| compound | system | method | remark | minimum bond distance r$_{min}$(Al–O) [Å] | maximum Al–O bond length [Å] | aluminum–nitrogen bond distance to the adsorbate [Å] |
|---|---|---|---|---|---|---|
| bare alpha-Al$_{2}$O$_{3}$ (0001) | surface Al atom (bonded to 3 O, and to N of the adsorbate; 0.4 Å above the adsorbate-free surface's top heavy atom) beside reacted trisilylamine (split into H8NSi3 (on Al and O) and H (on Al)), θ = 0.73 nm⁻² | r2SCAN+rVV10 | other products may be lower | 1.71 | 1.82 | 1.91 |